First-principles data

HSE06-D3(BJ)//r²SCAN+rVV10 predicts that the ligand transfer F* + SiBr4 → Br* + SiFBr3, which hands Br to a top Al atom (originally bonded to 3 O and 3 F) on fluorinated alpha-Al2O3(0001), 15.3 F/nm² (1.37 nm^2 surface supercell) (remark: not checked against measurements; a surface atom is also pulled from its site) has a reaction energy with products still adsorbed, relative to the separated reactants of 1.73 eV.
DD-PBE0 on HSE06 geometries predicts that a B–Mn defect pair (B_{Ga}–Mn_{Ga}) in GaN (charge +2, spin 1, about Cs symmetry, nucleus: Mn with 4 N at 1.69 to 1.85 Å, part of the defect and with the most spin) (remark: not checked against measurements) has a ⁵⁵Mn quadrupole coupling constant CQ of 21.1 MHz.